First-principles data

crystal  space group  system  functional  isomer shift against EuF3 (Eu) [mm/s]  quadrupole coupling (Eu) [mm/s]  field gradient Vzz (Eu) [×10²¹ V/m²]  field gradient's asymmetry (Eu)
FeB-type CuEu  -  Mössbauer hyperfine parameters of 151Eu  r2SCAN  -5.5  9.02  7.18  0.96
europium gadolinium selenide EuGdSe2  R-3m  Mössbauer hyperfine parameters of 151Eu  r2SCAN+rVV10  -11.1  -1.47  -1.17  0.00